| Compound | Space group | Case | Theory | Remark | Result |
|---|---|---|---|---|---|
| Ba2Bi3 | Immm | (010) surface, 3.9 Å film | DFT (PBEsol) | - | electronic density of states near the Fermi level (within about 0.2 eV) 1.299 states/eV per atom |
| HfSSe | - | sheet | HSE06 hybrid DFT | - | theoretical bandgap energy 1.42 eV |
| orthorhombic IrCoCu2Al4 | #35 | neutral antisite Co on the Al sublattice (site 2 of 3), 32-atom cell, μ_i = μ_i(pure element) | MACE-MPA-0 (machine-learned potential) | - | formation energy E_f 1.78 eV |
| In3Ga2As5 | Imm2 | (100) surface, 6.3 Å film | WC | doubtful: it includes the strain energy of another functional's geometry | γ_surf 0.65 J m-2 |
| Be4CuZn | F-43m | neutral Cu vacancy, 48-atom cell | DFT (PBE) | - | electronic density of states near the Fermi level (within about 0.4 eV) 0.159 states/eV per atom |
| GaAl4P5 | Imm2 | (100) surface, 7.8 Å film | DFT (PBE) | - | γ_surf 0.87 J m-2 |
| cubic Li2AgSn | #216 | (110) surface plane, 4.7 Å thick film | PET-OMAD-S (machine-learned potential) | - | γ_surf 0.70 J m-2 |
| monoclinic TiSn2SSe5 | #8 | 2D slab, 2 ML | PBE+D3(BJ) | - | average nearest-neighbour interatomic distance 2.597 Å; vertical distance between the top and bottom atoms 9.213 Å; average layer spacing d_avg 5.976 Å |
| MgZnO2 | P3m1 | Br substituting for O (site 6 of 6), 1 in 18 | DFT (PBEsol) | - | unit cell dimension a 3.302 Å; lattice constant c 15.81 Å; average bond length at the dopant site (4 nearest neighbors) 2.520 Å; ΔV_atom/V_atom 4.872 % |
| B2 ScAg | - | (110) surface plane, 9.6 Å thick film | DFT (PBE) | - | electronic density of states near the Fermi level (within about 0.2 eV) 1.060 states/eV per atom |
| Ni2SiGe | Pmc21 | - | DFT (PBE) | - | ΔE_f -0.38 eV/atom |
| Bi3Te2Se | P3m1 | neutral Bi-on-Se antisite (3-fold site), 36-atom cell, from the pure elements | PBE+D3(BJ) | - | formation energy E_f 0.91 eV |
| tetragonal Ga3AsSb2 | #119 | (100) surface plane, 4.2 Å thick film | PBEsol+D3(BJ) | - | E_vac − E_VBM 4.71 eV |
| CdZnCl2Br2 | Cm | - | PBE+rVV10L | - | directional harmonic mean hole mass ⟨1/m_h*⟩⁻¹ 1.097 mₑ |
| trigonal TaSi5C6 | #156 | - | DFT (PBEsol) | - | electronic density of states near the Fermi level (within about 0.4 eV) 0.186 states/eV per atom |
| rhombohedral ordered Mg0.75Zn0.25O | #166 | (11-20) surface plane, 6.0 Å thick film | DFT (PBE) | - | CBM depth below vacuum 3.39 eV |